{"formula": "hexagonal cesium tetrafluoroaluminate", "sg": "P-62m, hexagonal", "case": "Ga-on-Al substitution, 1/6 substitution", "xc": "rMS-RPBEl", "remark": "doubtful: it includes the strain energy of another functional's geometry", "energy of substitution [eV]": 3.70}
{"formula": "HgZn5Te6", "sg": "P-4m2, tetragonal", "case": "neutral Zn vacancy (site 2 of 3), 24-site supercell", "xc": "DD-r2SCANH", "remark": "doubtful: the moment doesn't fit the electron count, so bands are partly filled on this k-mesh", "computed maximum gap around the Fermi energy [eV]": 1.158, "computed E_gap (HOMO-LUMO) [eV]": 0.000, "cell spin magnetic moment [μB]": 1.25, "maximum local spin moment [μB]": 0.271}